First-principles data

Crystal, Space group, Case, Functional, Computed bandgap [eV]
HfSSe, C2/m, "2D form, N = 2 layers", r2SCAN, 1.0